The etch step (*O)3SiF + HF(g) + NH3(g) → (*O)2SiF2 + *OH + NH3(g) (HF breaking the Si-O back bond, with NH3 as the proton's relay) on amorphous SiO2 surface with 4.1 fluorine atoms per square nanometer (at the Si that starts bonded to F at 1.56, O at 1.61, O at 1.62 and O at 1.64 Å, whose 1.64 Å bond breaks, 1.45 nm² cell) was studied in HSE06-D3(BJ)//r²SCAN+rVV10 (remark: not checked against measurements; one patch of a glass that a learned potential made; one site of one small amorphous model; the surface is metastable, as it has a lower form), where its energy change on co-adsorbing the two unreacted molecules (negative means bound) equals -1.22 eV, its reaction energy ΔEr (free reactants → free products) equals -1.19 eV, its energy of reaction for the most favourable site examined, with reactants and products at infinite separation equals -1.34 eV, its reaction energy before product desorption (relative to isolated reactants) equals -2.03 eV and its desorption energy of the gas-phase product equals 0.84 eV.

the aqueous cleavage of the In-As bond of In(OH)2(H2O)-AsH2 (a cluster model of InAs) by HF (3 further explicit waters, etchant at 1 mol/L, a path on which the metal first binds the new group) was studied in LC-ωPBE-D3(BJ)/SMD//B3LYP-D4 (remark: this method missed its lab check; in ωB97M-V/SMD it lies below a neighboring minimum, so is no barrier from that side; includes the metal's uptake of water; the metal may hold too few waters), where its Gibbs free energy of TS3 (In-As bond cleavage) relative to the separated reactants at 25 °C equals 10.1 kJ mol⁻¹.

Within LC-ωPBE-D3(BJ)/SMD//B3LYP-D4, the aqueous oxidation of the Si-Si bond of Si(OH)3-SiH2OH (a cluster model of silicon) by peracetic acid (3 further explicit waters, etchant at 1 mol/L, multistep oxidation) (remark: this method missed its lab check; a lower path may exist) is found to have a ΔG‡(25 °C, largest rise from reactants or any earlier minimum) of 84.5 kJ mol⁻¹ and a log10(k_Eyring/s⁻¹) per bond at 25 °C with 1 mol/L etchant of -2.0.

Within ωB97M-V//ωB97X-D3(BJ), the gas-phase ligand exchange Ir(hfac)(CO)2 + Al(CH3)3 → Ir(CH3)(CO)2 + Al(hfac)(CH3)2 (hfac: hexafluoroacetylacetonate) (remark: not checked against measurements) is found to have a H(TS) − H(separated reactants) at 298 K on the singlet (S = 0) surface of 2.1 kJ mol⁻¹.